W7N [I4/mmm]
functional: DFT (r2SCAN)
atomic volume: 15 Å^3/atom

TiNbO3N [P21]
functional: DFT (r2SCAN)
atomic volume: 10 Å^3/atom

CaTa2SbO3N3 [R3]
functional: DFT (r2SCAN)
atomic volume: 13 Å^3/atom

double perovskite LiSr2ReO6 [I4/m]
functional: DFT (r2SCAN)
atomic volume: 12 Å^3/atom